First-principles data

We ran r²SCAN on monoclinic Y5Ta2O12 (#12) and found that its mean distance from Y to its 6 nearest neighbours is 2.326 Å.
When monoclinic yttrium bromide (#12) is calculated with HSE06+D3, the mean distance from Y to its 6 nearest neighbours is 2.795 Å.
We ran HSE06 on monoclinic Y5InN6 (#10) and found that its mean distance from Y to its 6 nearest neighbours is 2.421 Å.
We ran r²SCAN on monoclinic La2Y2PSbBi2 (#10) and found that its mean distance from Y to its 6 nearest neighbours is 3.161 Å.